Calculated properties

Compound & Space group & Case & Functional & Remark & Result \\
\hline
B₄Ir₃Zr & P6₃/m, hexagonal & substitutional Hf impurity at the Zr site (Hf_{Zr}), 25% Hf-doped & r2SCAN+SOC & - & density of states within about 0.4 eV of the Fermi level 0.274 states/eV per atom \\
Fe₂Ni₇ & P-31m, trigonal & neutral missing Ni atom (v_{Ni}) (next to 6 Fe and 6 Ni), 27-atom host supercell & PBEsol & - & density of states within about 0.4 eV of the Fermi level 1.164 states/eV per atom; spin polarisation near the Fermi level -54.62 %; net spin moment of the cell 28.89 μB; largest spin moment on one atom 2.693 μB \\
2H-S₂Ta & - & substitutional Hf impurity at the Ta site (Hf_{Ta}), 1/8 substitution & LDA & doubtful: the cells may differ in a second way, such as a distortion that only some of them made, so their differences needn't come from the stated change & density of states within about 0.4 eV of the Fermi level 0.600 states/eV per atom \\
Zr2PdSi2 & P4/mbm & - & LDA & - & density of states within about 0.4 eV of the Fermi level 0.428 states/eV per atom \\
NbSe₂ & P6₃/mmc, hexagonal & substitutional Ti impurity at the Nb site (Ti_{Nb}) (site 2 of 2), 25% Ti-doped & vdW-DF3-opt1 & - & density of states within about 0.4 eV of the Fermi level 0.599 states/eV per atom \\
Zr3Hf2TiGe2P & Amm2 & - & LAK & - & density of states within about 0.4 eV of the Fermi level 0.354 states/eV per atom \\
SrGaSi & I41md & neutral Ga vacancy, 30-atom cell & HSE06 & - & density of states within about 0.4 eV of the Fermi level 0.329 states/eV per atom \\
F₅Pd₂Rb & Imma, orthorhombic & neutral missing Rb atom (v_{Rb}), 32-atom host supercell & HSE06 & doubtful: the run may have ended in a false, metastable or unconverged electronic or spin state & density of states within about 0.4 eV of the Fermi level 0.251 states/eV per atom \\
AlCuPtTi & F-43m, cubic & - & rev-vdW-DF2 & - & density of states within about 0.4 eV of the Fermi level 0.432 states/eV per atom \\
Ga₁₂HfO₄Zr₁₉ & Amm2, orthorhombic & - & optPBE-vdW & - & density of states within about 0.4 eV of the Fermi level 0.623 states/eV per atom \\
Ru5Pt & P-62m & neutral Ru-on-Pt antisite, 36-atom cell & PBEsol & - & density of states within about 0.4 eV of the Fermi level 0.884 states/eV per atom \\
PdZn₅ & P-62m, hexagonal & - & r2SCAN+SOC & - & density of states within about 0.4 eV of the Fermi level 0.239 states/eV per atom \\